compound & case & method & remark & E_ads − E_ads(clean surface), positive if weaker [eV] \\
\hline
H2 adsorbed on a Ru(0001) slab already carrying 1.9 Me-amd per nm² & 1.59 nm² cell, Me-amd: N,N'-dimethylacetamidinate & RPBE//rev-vdW-DF2 & the same calculation in rev-vdW-DF2 missed its lab check on clean surfaces; it may split as it lands; the clean surface's cell may differ in width & 0.15 \\
adsorbed (CH3)2NNH2 on the rhodium (111) surface already bearing 1.9 methylcyclopentadienyl groups per square nanometer & surface cell area 1.57 nm² & rev-vdW-DF2 & this method missed its lab check on clean surfaces; the clean surface's cell may differ in width & 0.46 \\
SiH3Cl adsorbed on Si-terminated NbSi2(10-12) precovered with 9.1 Cl per nm² & 1.53 nm² cell & RPBE//rev-vdW-DF2 & the same calculation in rev-vdW-DF2 missed its lab check on clean surfaces; the surface itself rearranges; the layer rearranges into a lower form than its reference; an adsorbed state may be short-lived; the layer has a lower arrangement that the search missed; the search may have missed a lower arrangement of the layer; may include a further rebuilding of the surface; it binds differently on the clean surface & 0.37 \\
atomic H adsorbed on Si-terminated CoSi2(111) precovered with 3.4 (EtCp) per nm² & surface cell area 1.49 nm² & optB88-vdW//rev-vdW-DF2 & the same calculation in rev-vdW-DF2 missed its lab check on clean surfaces; the layer has a lower arrangement that the search missed; the clean surface's cell may differ in width & -0.15 \\